Computed values

PBE0-D3(BJ)//ωB97X-D3(BJ) run on the gas-phase dissociative ionization e⁻ + RhCp(CO)(CNMe) → RhCp(CNMe)⁺ + CO + 2 e⁻, CNMe: methyl isocyanide (remark: not checked against measurements) finished: E_th (thermochemical, 0 K) = 8.35 eV
CCSD(T)//ωB97X-D3(BJ) run on dissociative ionization of gaseous SnH2(NH2) by electron impact to give SnH2 + NH2⁺ + 2 e⁻ (remark: not checked against measurements) finished: E_th (thermochemical, 0 K) = 13.18 eV
r²SCAN-D4//ωB97X-D3(BJ) run on gas-phase dissociative ionization e⁻ + Mo(CO)(CNMe) → Mo(CO) + CNMe⁺ + 2 e⁻, CNMe: methyl isocyanide (remark: not checked against measurements; a ground state's spin is unsure) finished: E_th (thermochemical, 0 K) = 13.04 eV
ωB97M-V//ωB97X-D3(BJ) run on I⁻ formation from gaseous CHFBrI by electron-induced ion-pair dissociation, leaving CHFBr⁺ (remark: not checked against measurements) finished: E_th (thermochemical, 0 K) = 7.35 eV